First-principles data

Task: estimate the LAK on r2SCAN geometries result for a Zn atom (bonded to 4 O; 3.09 Å from the defect) at an O vacancy (charge +2; the missing O was bonded to 1 In and 2 Ga; nearest metals Ga at 2.4 Å, Zn at 2.7 Å, Ga at 2.7 Å, In at 2.8 Å and Zn at 2.8 Å) in InGaZnO₄ quenched into the amorphous state at 3 K ps⁻¹ (remark: such values missed their lab check; a learned potential made the glass).
Answer: ⁶⁷Zn quadrupolar coupling constant C_Q 34.1 MHz

Task: estimate the LAK on r2SCAN geometries result for a Zn atom (bonded to 3 O at 1.82 to 1.93 Å) in amorphous Ga-Zn oxide (Ga:Zn = 1:5) (defect-free, quenched sample 2) (remark: such values missed their lab check; a learned potential made the glass).
Answer: ⁶⁷Zn quadrupolar coupling constant C_Q 54.5 MHz

Task: estimate the r2SCAN result for a Zn atom (bonded to 4 O; 3.28 Å from the defect) at interstitial H (charge -1; as H on metal; nearest metals Ga at 1.6 Å, Ga at 2.3 Å, Zn at 2.6 Å, Zn at 3.1 Å and Zn at 3.3 Å) in amorphous oxide with a metal composition of In:Ga:Zn = 1:3:6 (remark: such values missed their lab check; a learned potential made the glass; usually not the lowest form at this charge).
Answer: ⁶⁷Zn quadrupolar coupling constant C_Q -11.6 MHz and asymmetry parameter η of the electric field gradient tensor 0.70

Q: What does r2SCAN give for a Zn atom (bonded to 5 O at 2.01 to 2.15 Å) (the higher in coupling of 2 such) in amorphous In-Zn oxide (In:Zn = 1:3) (defect-free, quenched sample 2) (remark: such values missed their lab check; a learned potential made the glass)?
A: The ⁶⁷Zn quadrupolar coupling constant C_Q is 26.9 MHz and the asymmetry parameter η of the electric field gradient tensor is 0.13.